Computed values

LiRaPo₂ [P4/nmm]
functional: r2SCAN+rVV10
absorption cross section per unit volume of a small sphere in water from 400 to 700 nm: 7.6 μm²/μm³
absorption cross section per unit volume of a small sphere in water from 700 to 1350 nm: 25 μm²/μm³

HfBeB [P6̄m2]
functional: DFT (r2SCAN)
CIE 1976 lightness: 81
CIE 1976 a* coordinate: -7
CIE b*: 35
C*_ab: 36

Ti₂MoIr [Fm3̄m]
functional: DFT (r2SCAN)
stiffness matrix element C11: 374 GPa
stiffness matrix element C12: 145 GPa
stiffness matrix element C44: 78.7 GPa

TlVAsI₆ [P312]
functional: r2SCAN+U+rVV10
6s orbital population per Tl atom (occupied states): 2.0
occupied Tl 6s band centre relative to the VBM: -4.43 eV
6p orbital population per Tl atom (occupied states): 1.0
3d orbital population per V atom (occupied states): 3.7
occupied V 3d band centre relative to the VBM: -0.83 eV
4s orbital population per As atom (occupied states): 2.0